| Formula | Case | Functional | Remark | Result |
|---|---|---|---|---|
| amorphous InGaZnO4 (cooled at 3 K/ps) | Ga atom (bonded to 4 O; 2.51 Å from the defect) at interstitial H (charge -1; as a hydroxyl; nearest metals Ga at 2.4 Å, Ga at 2.5 Å, Zn at 2.5 Å, Ga at 2.8 Å and In at 2.8 Å) | HSE06 on r2SCAN geometries | such values missed their lab check; a learned potential made the glass; the structure isn't a minimum in HSE06; metals trap two of the electrons, and in HSE06 such forms are almost never as stable as charge +1; includes a lasting rearrangement of the glass; the sign means little, as η is near 1 | ⁷¹Ga quadrupolar coupling constant C_Q -13.7 MHz |
| amorphous ternary oxide containing indium and gallium in a mole ratio of 1 to 5 | Ga atom (bonded to 4 O; 3.48 Å from the defect) at an O vacancy holding one H (charge -1; as H on metal; the missing O was bonded to 1 In and 2 Ga; nearest metals Ga at 1.9 Å, In at 2.0 Å, Ga at 2.4 Å, Ga at 3.4 Å and Ga at 3.6 Å) | LAK on r2SCAN geometries | such values missed their lab check; a learned potential made the glass; metals trap two of the electrons, and in HSE06 such forms are almost never as stable as charge +1 | ⁷¹Ga quadrupolar coupling constant C_Q -21.9 MHz |
| amorphous mixed oxide of indium, gallium and zinc in the atomic proportions 1:3:2 | Ga atom (bonded to 5 O; to 4 O without the defect; 2.35 Å from the defect) at interstitial H (charge +1; as a hydroxyl; nearest metals Ga at 2.4 Å, Zn at 2.6 Å, In at 2.6 Å, Ga at 2.7 Å and Zn at 2.9 Å) | DFT (r2SCAN) | such values missed their lab check; a learned potential made the glass | ⁷¹Ga quadrupolar coupling constant C_Q -12.4 MHz; asymmetry parameter of the nuclear quadrupole interaction 0.82 |
| amorphous mixed oxide of indium, gallium and zinc in the atomic proportions 3:2:1 | Ga atom (bonded to 4 O; 2.70 Å from the defect) at interstitial H (charge +1; as a hydroxyl; nearest metals Ga at 2.4 Å, Ga at 2.7 Å, In at 2.8 Å, Ga at 3.1 Å and Ga at 3.4 Å) | DFT (r2SCAN) | such values missed their lab check; a learned potential made the glass | ⁷¹Ga quadrupolar coupling constant C_Q -14.8 MHz; asymmetry parameter of the nuclear quadrupole interaction 0.68 |
| amorphous ternary oxide containing gallium and zinc in a mole ratio of 2 to 1 | Ga atom (bonded to 4 O; 3.83 Å from the defect) at an O vacancy (charge +2; the missing O was bonded to 3 Ga; nearest metals Ga at 2.2 Å, Ga at 2.2 Å, Ga at 2.8 Å, Ga at 3.3 Å and Zn at 3.4 Å) | LAK on r2SCAN geometries | such values missed their lab check; a learned potential made the glass; includes a lasting rearrangement of the glass | ⁷¹Ga quadrupolar coupling constant C_Q -10.3 MHz |
| non-crystalline Ga2O3 | Ga atom (bonded to 4 O at 1.85 to 1.89 Å) (the lower in coupling of 2 such), defect-free, quenched sample 1 | r2SCAN with semicore states | such values missed their lab check; a learned potential made the glass | ⁷¹Ga quadrupolar coupling constant C_Q -13.5 MHz |
| amorphous In-Ga-Zn oxide (In:Ga:Zn = 1:2:1) | Ga atom (bonded to 4 O; 3.46 Å from the defect) at interstitial H (charge -1; as H on metal; nearest metals Zn at 1.8 Å, In at 1.9 Å, Zn at 2.8 Å, Ga at 3.0 Å and Zn at 3.2 Å) | LAK on r2SCAN geometries | such values missed their lab check; a learned potential made the glass; usually not the lowest form at this charge; includes a lasting rearrangement of the glass; the sign means little, as η is near 1 | ⁷¹Ga quadrupolar coupling constant C_Q 21.1 MHz |
| amorphous In-Ga-Zn oxide (In:Ga:Zn = 2:2:1) | Ga atom (bonded to 4 O; to 5 O without the defect; 3.85 Å from the defect) at interstitial H (charge +1; as a hydroxyl; nearest metals Ga at 2.3 Å, Ga at 2.4 Å, Ga at 2.6 Å, Zn at 2.7 Å and In at 2.7 Å) | HSE06 on r2SCAN geometries | such values missed their lab check; a learned potential made the glass; the sign means little, as η is near 1 | ⁷¹Ga quadrupolar coupling constant C_Q 15.1 MHz |
| amorphous mixed oxide of indium, gallium and zinc in the atomic proportions 1:1:2 | Ga atom (bonded to 4 O; 2.98 Å from the defect) at an O vacancy holding two H (charge 0; as two H on metals; the missing O was bonded to 1 In and 3 Zn; nearest metals Zn at 1.8 Å, In at 2.1 Å, Zn at 2.1 Å, Zn at 2.6 Å and Zn at 3.5 Å) | HSE06 on r2SCAN geometries | such values missed their lab check; a learned potential made the glass | ⁷¹Ga quadrupolar coupling constant C_Q 34.2 MHz |
| amorphous In-Ga-Zn oxide (In:Ga:Zn = 2:1:2) | Ga atom (bonded to 4 O at 1.82 to 1.92 Å), defect-free, quenched sample 1 | HSE06 on r2SCAN geometries | such values missed their lab check; a learned potential made the glass | ⁷¹Ga quadrupolar coupling constant C_Q 17.3 MHz |
| amorphous Ga-Zn oxide (Ga:Zn = 5:1) | Ga atom (bonded to 4 O; 3.27 Å from the defect) at an O vacancy (charge +2; the missing O was bonded to 2 Ga and 1 Zn; nearest metals Ga at 2.0 Å, Zn at 2.4 Å, Ga at 2.9 Å, Ga at 3.0 Å and Ga at 3.1 Å) | DFT (r2SCAN) | such values missed their lab check; a learned potential made the glass; includes a lasting rearrangement of the glass | ⁷¹Ga quadrupolar coupling constant C_Q 33.1 MHz; asymmetry parameter of the nuclear quadrupole interaction 0.39 |